Simulation summary

clean GaN(0001)-2×2 with Ga adatoms, band of the antisymmetric stretch of H bonded to two Ga (mixed with the symmetric stretch of H bonded to two Ga; one mode per cell) at the reacting site after the step H2O(g) → OH* + H* (at an adatom and the nearest rest atom (bare Ga and bare Ga)), lateral cell size 1.0 nm² | r2SCAN+rVV10 (remark: the product may have lower forms) | weight of the assigned motion in the band: 51 %
surface reaction Al(CH$_{3}$)$_{2}$Cl(ads) + RhCl(CO)$_{2}$(ads) → Al(CH$_{3}$)$_{2}$Cl$_{2}$(ads) + Rh(CO)$_{2}$(ads) on Al/Rh-terminated RhAl(110) | rev-vdW-DF2 (remark: this method missed its lab check; close to its periodic image, so may depend on the cell's size; only an estimate, as no saddle converged; further bonds break past the saddle) | E$_{a}$ relative to separately adsorbed reactants: 0.65 eV
gaseous InClI, name: chloroiodoindium | ωB97M-V//ωB97X-D3(BJ) | In(5s) character of the attached electron's orbital at the anion's equilibrium geometry: 38 % | I(5p) character of the attached electron's orbital at the anion's equilibrium geometry: 32 % | In(5p) character of the attached electron's orbital at the anion's equilibrium geometry: 14 % | Cl(3p) character of the attached electron's orbital at the anion's equilibrium geometry: 13 % | excess-electron orbital RMS radius (optimised anion): 2.5 angstrom
β-ZrF$_{4}$ (-111) surface, reaction Zr* + pyridine(g) → Zr(py)* (py = pyridine) at a top Zr atom (originally bonded to 6 F), lateral cell area of 1.80 nm² | ωB97M-V//r2SCAN+rVV10 (remark: not checked against measurements; a state may be metastable) | reaction energy of the ligand's uptake: -1.26 eV
amorphous In-Ga-Zn oxide (In:Ga:Zn = 3:1:2), In atom (bonded to 6 O; 3.55 Å from the defect) at an O vacancy holding one H (charge -1; as H on metal; the missing O was bonded to 2 In, 1 Ga and 1 Zn; nearest metals Zn at 1.9 Å, Ga at 2.0 Å, In at 2.1 Å, In at 2.4 Å and Ga at 3.4 Å) | HSE06 on r2SCAN geometries (remark: such values missed their lab check, which had only other elements; a learned potential made the glass; it may ionize in a larger cell; metals trap two of the electrons, and in HSE06 such forms are almost never as stable as charge +1) | ¹¹⁵In NMR quadrupolar coupling parameter C_Q: 207 MHz
gas-phase dissociative electron attachment e⁻ + Cu(allyl)2 → Cu(allyl) + allyl⁻ | B2GP-PLYP-D3(BJ)//ωB97X-D3(BJ) (remark: not checked against measurements) | thermodynamic threshold energy at 0 K: 0.97 eV
monoclinic HfO$_{2}$ (No. 14), defect pair of a C atom occupying an O lattice site and an interstitial H atom, 4-fold Hf-coordinated O site, mean distance 2.20 Å, total magnetic moment 1 μB for q = 0 and 0 μB for q = -1, metastable configuration for q = 0 | r²SCAN (remark: one charge is never the lowest (negative U); such barriers missed their lab check, and real ones can be far lower) | classical thermal barrier for electron capture from the 1D configuration-coordinate model, starting charge state 0: 0.69 eV | Marcus electron-capture barrier, q = 0: 0.73 eV
pristine (100) surface of TiN, MoCl5 adsorbed on a full inhibitor layer of thiophene (bound by thiophene → C4H3S* + ½ H2; 3.9 per nm²), less one molecule per cell,, lateral cell area: 1.78 nm² | r2SCAN+rVV10 | closest approach of the molecule's Cl to any surface Ti atom: 2.39 angstrom | minimum interatomic distance between Mo of the adsorbed molecule and C of the inhibitor layer: 2.14 angstrom | height of the precursor's Mo relative to the undisturbed layer's topmost non-H atom: -0.9 angstrom | net charge of the adsorbed molecule by Bader charge analysis: -1.10 e
polar Pca2₁ Hf$_{0.5}$Zr$_{0.5}$O$_{2}$ containing Ca on 3.12% of cation sites together with compensating O-site vacancies on 1.56% of O sites, (111) film, +2% biaxial strain, one Zr$_{16}$Hf$_{15}$CaO$_{63}$ SQS | r2SCAN+rVV10 (remark: not checked against measurements) | unit-cell edge length a: 5.296 angstrom | unit-cell edge b: 5.089 angstrom | c-axis lattice parameter: 5.114 angstrom
Ag (No. 225), hop of a single Ni impurity into an adjacent Ag vacancy, hop length 2.9 Å, hop vector (0, 0.5, 0.5) in units of the lattice vectors a, b, c | r²SCAN (remark: not checked against measurements; not relaxed in its magnetic state) | saddle-point energy relative to the initial state: 0.67 eV
one In adatom on Stone-Wales-defective free-standing graphene, at the lowest-energy site | r2SCAN+rVV10 (remark: the atom heals the defect) | normal distance to the central plane of the 2D layer: 2.40 angstrom | In Bader charge: 0.71 e | nearest-neighbour In–C distance: 2.79 angstrom
wurtzite ZnO (No. 186), S atom occupying an O lattice site, 1e20 neutral defects per cm³ at 300 K, in the relaxation time approximation | r2SCAN + T-matrix and Boltzmann transport (remark: this method missed its lab check) | frequency below which phonons contribute 50% of κ$_{L}$: 2.0 THz | phonon MFP Λ at κ$_{cum}$/κ$_{L}$ = 50%: 120 nm
gaseous SiMe(SH)⁺, doublet, cation of: methyl(sulfanyl)silicon | ωB97X-D3(BJ) | silicon–carbon distance: 1.843 angstrom | silicon–sulfur distance: 2.041 angstrom | ∠C–Si–S: 118 °
amorphous SiO$_{2}$ with a surface OH density of 4.1 nm⁻², O atom (in a molecule with no bond to the surface; bonded to C and Si; accepting an H bond from O; one of 2 alike) of intact adsorbed Si(nPr)(OMe)3, adsorbate coverage of 0.69 per nm² | r2SCAN ΔSCF on r2SCAN+rVV10 geometries (remark: its lab check passed, but had no case like this; one small patch, and a learned potential made the glass; the surface is metastable, as it has a lower form) | oxygen 1s ionisation energy referred to the adsorbate-free surface's vacuum level after calibration against a single measured line: 538.12 eV | E$_{B}$(O 1s) − E$_{B}$(substrate O 1s): -0.09 eV | O 1s CLS in the initial-state approximation, relative to the substrate peak: -0.11 eV | final-state contribution to the O 1s core-level shift relative to the substrate peak: 0.02 eV
gas-phase ion-pair formation e⁻ + SnH3(SiMe3) → SnH2(SiMe3)⁺ + H⁻ + e⁻ | r2SCAN-D4//ωB97X-D3(BJ) (remark: not checked against measurements) | thermodynamic threshold energy at 0 K: 9.06 eV
surface reaction NbF$_{2}$_ads + H_ads → NbF_ads + HF_ads on Si-terminated NbSi$_{2}$(10-12) | harmonic transition-state theory on rev-vdW-DF2 (remark: this method missed its lab check on barriers; the surface itself rearranges; the saddle is only one stage's, and another may be higher; DFT didn't follow the whole path; the saddle is mainly another motion than the bond's breaking) | 200 °C forward rate constant per site at unit coverages, log10(k/s⁻¹): -2.2 | 300 °C forward rate constant per site at unit coverages, log10(k/s⁻¹): 0.6 | 400 °C forward rate constant per site at unit coverages, log10(k/s⁻¹): 2.5
interstitial H in amorphous In-Ga oxide (In:Ga = 3:1), charge -1, with H bonded to In at 1.79 Å, Ga at 2.09 Å, and 2.38 Å from the nearest O | r²SCAN (remark: a learned potential made the glass; this method's wavenumbers just missed their lab check) | top harmonic frequency among the H vibrations: 1510 cm^-1 | q$_{Bader}$(H): -0.42 e
the gas-phase dissociative electron attachment e⁻ + SnCl2(OH2) → SnCl(OH2)⁻ (as loosely held pieces) + Cl | r2SCAN-D4//ωB97X-D3(BJ) (remark: not checked against measurements) | thermodynamic threshold energy at 0 K: 2.79 eV
the aqueous cleavage of the Si-N bond of SiF3-NH2 (a cluster model of silicon nitride) by OH⁻, 3 further explicit waters, etchant at 1 mol/L, associative path | ωB97M-V/SMD//B3LYP-D4 (remark: this method missed its lab check; ωB97M-V's Si-N barriers are far below those from measured etch rates) | gas-phase electronic energy term in the Gibbs free energy barrier ΔG‡ at 25 °C: -82.6 kJ/mol | ΔΔG‡_solv (continuum model, 25 °C): 58.7 kJ/mol | ZPE correction to the activation free energy at 25 °C: 9.4 kJ/mol | thermal enthalpy contribution to ΔG‡ at 25 °C: -2.4 kJ/mol | entropic contribution (−TΔS‡) to the Gibbs free energy of activation at 25 °C: 56.5 kJ/mol
the gas-phase reaction Fe(chd)(CO)3 → Fe(chd)(CO)2 + CO, chd: 1,3-cyclohexadiene | ωB97M-V//PBE0-D3(BJ) (remark: this method missed its lab check; a ground state's spin is unsure) | bond dissociation enthalpy at 298 K: 172.1 kJ/mol | Gibbs free energy of reaction at 298 K and 1 bar: 123 kJ/mol | Gibbs free energy of reaction at 500 K and 1 bar: 88 kJ/mol | Gibbs free energy of reaction at 700 K and 1 bar: 54 kJ/mol
β-Ga$_{2}$O$_{3}$, Ga vacancy, charge -1, spin 1, on the Ga site with 4 O at a mean 1.84 Å, about C2h symmetry, nucleus: Ga with 4 O at 1.82 to 1.88 Å, 3.24 Å from the atom with the most spin, mean of 4 alike | PBEsol on HSE06 geometries | e²qQ/h for ⁶⁹Ga: 15.2 MHz | atomic spin population (Voronoi partitioning): -0.001 electrons
diamond cubic Si (No. 227), migration of the Zn interstitial, path: the lowest for long-range travel, charge 0 | HSE06 (remark: the same calculation in r2SCAN missed its lab check) | lowest principal value of the migration dipole tensor, P$_{saddle}$ − ⟨P$_{ground}$⟩ with the ground state averaged over its orientations (positive when it dilates the lattice): -9.8 eV | intermediate principal component of the activation elastic dipole, saddle point minus orientation-averaged ground state (positive if it expands the crystal): 6.4 eV | largest principal value of the saddle-point elastic dipole tensor relative to the orientationally averaged ground-state dipole tensor (positive for lattice expansion): 6.4 eV
ZrB$_{2}$ (No. 191), slip on (11-20) with slip vector [0001], d = 1.58 Å between the atomic planes on either side of the cut | r²SCAN (remark: not checked against measurements) | unstable stacking energy, atoms relaxed laterally as well as along the fault normal: 3279 mJ/m² | fractional slip displacement at the energy maximum, with lateral as well as normal relaxation: 0.39
A-La$_{2}$O$_{3}$, defect pair of a La vacancy and an O vacancy, -1 charge state, on the oxygen site with 4 lanthanum neighbors between 2.37 and 2.45 Å | r²SCAN (remark: such values missed their lab check) | initial-state ΔBE(O 1s) vs. defect-free crystal (single atom at r = 4.2 Å from defect center): -0.40 eV